DFT results

Within PBEsol, Y2Ni2Sn [Immm, No. 71] is found to have a volume of 19 Å³ per atom.
Within EAM (force field), Co2NiAg [P4mm, No. 99] is found to have a volume of 13 Å³ per atom.